First-principles data

Crystal; Case; Theory; Remark; Frozen-geometry removal energy E_rem of neutral F [eV]
α-Al₂O₃(0001) originally bare, then O → 2 F substitution at 2.9 per nm²; recoil ejection of F from the surface, kick along the outward normal to the F atom, which has 2 F-Al bonds to the surface and lies 0.32 Å below the highest atom, 1.37 nm² cell at 0 K; r2SCAN meta-GGA; not checked against measurements; 7.69